According to DFT (PBEsol), Hf₄Zr₂GaSb₂ (space group Amm2, no. 38) has an electronic density of states near the Fermi level (within about 0.4 eV) of 0.406 states/eV per atom, a G_VRH of 66.31 GPa, a VRH-averaged elastic modulus E of 169.7 GPa, a maximum phonon frequency at Γ (simulation cell) of 270.5 cm⁻¹, an enthalpy of mixing ΔH_mix from the P6̄2m end members Hf₆GaSb₂ and Zr₆GaSb₂ of -27.09 meV per atom and a polycrystalline Poisson's ratio ν (Hill average) of 0.279.